Simulation summary

Compound, Case, Functional, Remark, Result
perovskite BaTiO3 with 2 K for Ba and 1 O vacancy in 8 formula units, "lowest arrangement found, stress-free, space group Cm, pseudocubic axes a ≤ b ≤ c, single domain at 0 K and fixed strain", DFT-PBEsol, "the same calculation in r2SCAN+rVV10 missed its lab check; the cell is polar, so this may be a frozen ferroelectric's response", average static permittivity ⟨εs⟩ 46.1; static relative permittivity along the a axis 55.5; static dielectric constant along b 55.5; static dielectric tensor component εcc 27.3
polar o-Hf0.5Zr0.5O2 with 6.25% of the cations replaced by Tb and 1.56% of the O sites left vacant as compensation, "unstressed, disorder represented by a single Hf15Zr15Tb2O63 quasirandom cell", DFT-HSE06, -, "mean strain-clamped static permittivity, electronic plus ionic 22.9; static dielectric tensor component ε11 at fixed strain, with 1 along the long axis a 19.7; static relative permittivity εr along the b axis at constant strain 24.1; low-frequency dielectric constant along [001], the polar axis, at constant strain 24.8"
"(Mg, Ta) co-doped monoclinic Hf0.5Zr0.5O2 (P21/c) with 6.25% Mg and 12.5% Ta on the cation sites", "unstressed, disorder represented by a single Hf13Zr13Ta4Mg2O64 quasirandom cell", DFT-PBEsol, -, "mean strain-clamped static permittivity, electronic plus ionic 20.0; smallest eigenvalue of the static εr tensor at zero strain change 16.5; second-largest principal static permittivity at constant strain 20.7; ε_max^S (static, largest principal value) 23.0"
polar orthorhombic Hf0.5Zr0.5O2 (space group Pca2_1) with 6.25% of the cations replaced by Zn and 6.25% by W, "unstressed, disorder represented by a single Hf14Zr14Zn2W2O64 quasirandom cell", DFT-PBEsol, -, "mean strain-clamped static permittivity, electronic plus ionic 25.7; static dielectric tensor component ε11 at fixed strain, with 1 along the long axis a 22.4; static relative permittivity εr along the b axis at constant strain 28.6; low-frequency dielectric constant along [001], the polar axis, at constant strain 26.2"
"Al/H co-substituted tetragonal HfO2 of space group P42/nmc, with Al on 3.12% of cation sites and H on 1.56% of anion sites", "unstressed, disorder represented by a single Hf31AlO63H quasirandom cell", r²SCAN+rVV10, "this method missed its lab check; the tetragonal cell is distorted, and is tetragonal only on average", "mean strain-clamped static permittivity, electronic plus ionic 28.3; smallest eigenvalue of the static εr tensor at zero strain change 17.5; second-largest principal static permittivity at constant strain 31.1; ε_max^S (static, largest principal value) 36.2"
"polar o-phase Hf0.5Zr0.5O2 (Pca2_1) doped with Sr on 3.12% of cation sites, with 1.56% of the O sites vacant for charge compensation and a further 1.56% vacant uncompensated", "unstressed, disorder represented by a single Zr16Hf15SrO62 quasirandom cell", DFT-r2SCAN, not checked against measurements, "mean strain-clamped static permittivity, electronic plus ionic 25.1; average high-frequency dielectric constant ε∞ 5.00; static dielectric tensor component ε11 at fixed strain, with 1 along the long axis a 22.7; static relative permittivity εr along the b axis at constant strain 26.3; low-frequency dielectric constant along [001], the polar axis, at constant strain 26.4"
a (101) superlattice of rutile TiO2 and HfO2, "3 and 1 cation planes in turn, stress-free, space group P21/c, the ideal rutile cell's axes, single domain at 0 K and fixed strain", DFT (LDA), the same calculation in r2SCAN+rVV10 missed its lab check; the rutile cell can't hold a distortion that may lower it; functionals disagree on whether it's polar; undoped rutile TiO2 comes out much too soft, average static permittivity ⟨εs⟩ 207; static permittivity ε⊥ perpendicular to the layers 104; static relative permittivity along the a axis 171; static dielectric constant along b 267; static dielectric tensor component εcc 183
"HfO2 in the tetragonal P42/nmc structure with Be replacing 3.12% of the cations, charge-balanced by vacancies on 1.56% of the O sites", "lattice-matched to the polar phase's (111) plane under -2% biaxial strain, own minimum-energy orientation, cation disorder from a single Hf31BeO63 SQS", DFT-PBEsol, "the same calculation in r2SCAN+rVV10 missed its lab check; the tetragonal cell is distorted, and is tetragonal only on average", "mean strain-clamped static permittivity, electronic plus ionic 29.4; out-of-plane static permittivity at fixed strain, fourfold axis about 55° from the film normal 31.2; smallest eigenvalue of the static εr tensor at zero strain change 20.2; second-largest principal static permittivity at constant strain 33.9; ε_max^S (static, largest principal value) 34.2"
"ZrO2 in the monoclinic P21/c phase with Al on 12.5% of the cation sites, charge-compensating O vacancies on 3.12% of the O sites and the dopants clustered together on neighbouring sites", fully relaxed Zr28Al4O62 supercell, DFT-HSE06, -, "mean strain-clamped static permittivity, electronic plus ionic 19.5; smallest eigenvalue of the static εr tensor at zero strain change 16.8; second-largest principal static permittivity at constant strain 18.6; ε_max^S (static, largest principal value) 23.1"
"V/N co-substituted tetragonal HfO2 of space group P42/nmc, with V on 12.5% of cation sites and N on 6.25% of anion sites", "unstressed, disorder represented by a single Hf28V4O60N4 quasirandom cell", DFT-HSE06, "the same calculation in r2SCAN+rVV10 missed its lab check; the tetragonal cell is distorted, and is tetragonal only on average", "mean strain-clamped static permittivity, electronic plus ionic 34.8; smallest eigenvalue of the static εr tensor at zero strain change 19.5; second-largest principal static permittivity at constant strain 37.4; ε_max^S (static, largest principal value) 47.4"
"(Y, V) co-doped monoclinic HfO2 (P21/c) with 3.12% Y and 3.12% V on the cation sites", "unstressed, disorder represented by a single Hf30YVO64 quasirandom cell", DFT-r2SCAN, -, "mean strain-clamped static permittivity, electronic plus ionic 19.3; smallest eigenvalue of the static εr tensor at zero strain change 15.2; second-largest principal static permittivity at constant strain 20.2; ε_max^S (static, largest principal value) 22.4"
"P21/c HfO2 co-doped with 3.12% Al and 3.12% Y on the cation sublattice, charge-compensated by vacancies on 1.56% of O sites", "unstressed, disorder represented by a single Hf30AlYO63 quasirandom cell", DFT-r2SCAN, -, "mean strain-clamped static permittivity, electronic plus ionic 17.7; smallest eigenvalue of the static εr tensor at zero strain change 15.2; second-largest principal static permittivity at constant strain 18.7; ε_max^S (static, largest principal value) 19.3"
monoclinic (P21/c) ZrO2 with Y on 12.5% of the cation sites and compensating vacancies on 3.12% of the O sites, "clamped to the polar phase's (001) plane at 0% biaxial strain, in its own lowest orientation, one quasi-random Zr28Y4O62 cell", DFT (LDA), not checked against measurements, "mean strain-clamped static permittivity, electronic plus ionic 18.9; static κ normal to the film at fixed strain, long axis out-of-plane, 2-fold axis in-plane 16.4; average high-frequency dielectric constant ε∞ 5.12; smallest eigenvalue of the static εr tensor at zero strain change 16.2; second-largest principal static permittivity at constant strain 19.6; ε_max^S (static, largest principal value) 20.7"
rutile TiO2 with 1 Ti replaced by Bi and 1 O by F in a supercell of 16 formula units, "lowest-total-energy arrangement found, relaxed lattice and positions, Fmm2, b ≥ a in ideal rutile axes, uniform single domain at 0 K, cell held fixed", DFT (LDA), "the same calculation in r2SCAN+rVV10 missed its lab check; the rutile cell can't hold a distortion that may lower it; a very soft mode makes the permittivity uncertain along one axis; functionals disagree on whether it's polar; the cell is polar, so this may be a frozen ferroelectric's response; undoped rutile TiO2 comes out much too soft", average static permittivity ⟨εs⟩ 324; static relative permittivity along the a axis 151; static dielectric constant along b 151; static dielectric tensor component εcc 670
tetragonal (P42/nmc) HfO2 with Ca on 6.25% of the cation sites and W on 6.25% of the cation sites, "stress-free, one quasi-random Hf28Ca2W2O64 cell", DFT-PBEsol, "the same calculation in r2SCAN+rVV10 missed its lab check; the tetragonal cell is distorted, and is tetragonal only on average; linear only in small fields; functionals disagree widely", "mean strain-clamped static permittivity, electronic plus ionic 56.7; smallest eigenvalue of the static εr tensor at zero strain change 23.1; second-largest principal static permittivity at constant strain 53.0; ε_max^S (static, largest principal value) 93.9"
tetragonal (P42/nmc) Hf0.5Zr0.5O2 with Ho on 12.5% of the cation sites and compensating vacancies on 3.12% of the O sites, "stress-free, one quasi-random Hf14Zr14Ho4O62 cell", DFT (LDA), the same calculation in r2SCAN+rVV10 missed its lab check, "mean strain-clamped static permittivity, electronic plus ionic 31.1; smallest eigenvalue of the static εr tensor at zero strain change 25.8; second-largest principal static permittivity at constant strain 33.4; ε_max^S (static, largest principal value) 34.2"
polar o-ZrO2 with 12.5% of the cations replaced by Eu and 3.12% of the O sites left vacant as compensation, "unstressed, disorder represented by a single Zr28Eu4O62 quasirandom cell", DFT-HSE06, a more distorted form of the stress-free polar phase is lower, "mean strain-clamped static permittivity, electronic plus ionic 26.1; static dielectric tensor component ε11 at fixed strain, with 1 along the long axis a 20.8; static relative permittivity εr along the b axis at constant strain 26.3; low-frequency dielectric constant along [001], the polar axis, at constant strain 31.3"
monoclinic (P21/c) Hf0.5Zr0.5O2 with Al on 9.38% of the cation sites and V on 9.38% of the cation sites, "stress-free, one quasi-random Hf13Zr13Al3V3O64 cell", DFT-r2SCAN, -, "mean strain-clamped static permittivity, electronic plus ionic 20.8; smallest eigenvalue of the static εr tensor at zero strain change 16.3; second-largest principal static permittivity at constant strain 22.0; ε_max^S (static, largest principal value) 24.1"
anatase polymorph of TiO2 with 1 Lu and 1 Ta incorporated substitutionally at Ti sites for every 16 formula units, "lowest-energy arrangement found, stress-free, space group Pm, axes of the ideal anatase cell with a ≤ b, single domain at 0 K, clamped strain", DFT-PBEsol, "the same calculation in r2SCAN+rVV10 missed its lab check; the cell is polar, so this may be a frozen ferroelectric's response", average static permittivity ⟨εs⟩ 66.8; static relative permittivity along the a axis 65.2; static dielectric constant along b 109; static dielectric tensor component εcc 26.6
"Sn-substituted Pca2₁ Hf0.5Zr0.5O2, 6.25% of cation sites", "(111) film, -2% biaxial strain, one Hf15Zr15Sn2O64 SQS", DFT (LDA), not checked against measurements, "mean strain-clamped static permittivity, electronic plus ionic 21.4; through-thickness static dielectric constant at fixed strain 22.5; average high-frequency dielectric constant ε∞ 5.33; static dielectric tensor component ε11 at fixed strain, with 1 along the long axis a 18.9; static relative permittivity εr along the b axis at constant strain 22.8; low-frequency dielectric constant along [001], the polar axis, at constant strain 22.4"